Computed values

## In2Al2P3Sb in #160
LDA results
lowest optical-branch frequency at the BZ center (negative for an imaginary mode): 42.75 cm⁻¹

## Mn2Ge2STe3 in #160
r²SCAN results
remark: not the ground state
lowest optical-branch frequency at the BZ center (negative for an imaginary mode): -45.91 cm⁻¹

## MoZnAl2 in #119
GGA-PBEsol results
lowest optical-branch frequency at the BZ center (negative for an imaginary mode): 151.7 cm⁻¹

## Zn3Al in #12, +2% biaxial (010) strain at constant perpendicular cell length
HSE results
lowest optical-branch frequency at the BZ center (negative for an imaginary mode): 68.90 cm⁻¹

## CoNi2Ga3 in P4/mmm, at 8 GPa
r²SCAN results
lowest optical-branch frequency at the BZ center (negative for an imaginary mode): 120.6 cm⁻¹

## CsCl-type RuSi in Pm-3m, +1.12% shear strain between [110] and [001]
GGA-PBEsol results
lowest optical-branch frequency at the BZ center (negative for an imaginary mode): 225.7 cm⁻¹

## Co3PdC in Pm-3m
MACE-MPA-0 (machine-learned potential) results
lowest optical-branch frequency at the BZ center (negative for an imaginary mode): 59.47 cm⁻¹

## KClF2 in #12
r²SCAN results
lowest optical-branch frequency at the BZ center (negative for an imaginary mode): 108.5 cm⁻¹
one-third of the trace of the high-frequency dielectric tensor: 2.136
direction-averaged n(0): 1.462

## GaAl3As4 in P-3m1
r²SCAN results
lowest optical-branch frequency at the BZ center (negative for an imaginary mode): 56.95 cm⁻¹

## CdTl4Sb4Te in #160
PET-MAD-S 1.6 (machine-learned potential) results
lowest optical-branch frequency at the BZ center (negative for an imaginary mode): 18.31 cm⁻¹

## MgCdO2 in #160, +3.6% equibiaxial strain in (0001)
r²SCAN results
lowest optical-branch frequency at the BZ center (negative for an imaginary mode): 101.3 cm⁻¹
orientation-averaged phonon thermal conductivity at room temperature: 19.95 W/(m·K)
κ_L perpendicular to c at room temperature: 22.65 W/(m·K)
isotopically pure lattice thermal conductivity κ_pure at room temperature, averaged over x, y and z: 21.21 W/(m·K)

## Cd3ZnSe3Te in Cm, -0.75% uniaxial strain along [100]
r²SCAN results
lowest optical-branch frequency at the BZ center (negative for an imaginary mode): 29.69 cm⁻¹